Pollmann-Büttner model on r2SCAN+rVV10, with the ions' screening run on Tl3RbI4 in Pm-3m finished: binding energy of the direct exciton with the ions' screening = 0.0499 eV, radius of the direct exciton with the ions' screening = 15.9 Å